Q: What does r²SCAN give for interstitial Fe at the Frank partial of vacancy type in Si (Fd-3m) (Burgers vector 1/3⟨111⟩, line along ⟨110⟩, fault plane (111), core structure: 5/7 ring, with every atom fourfold, one defect per 15.4 Å of line) (remark: this method missed its lab check)?
A: The binding energy to the dislocation (positive if they attract, charge +1) is 0.46 eV and the binding energy to the dislocation (positive if they attract, charge 0) is 0.59 eV.

Task: estimate the r²SCAN result for substitutional N on the Si site at the Si core of a Lomer dislocation in SiC (F-43m) (Burgers vector 1/2⟨110⟩, line along ⟨110⟩, glide plane (001), core structure: 5/7 ring, one defect per 12.3 Å of line) (remark: this method missed its lab check in Si; the crystal between the cell's cores is strongly sheared).
Answer: binding energy to the dislocation (positive if they attract, charge +1) 3.05 eV and binding energy to the dislocation (positive if they attract, charge 0) 2.82 eV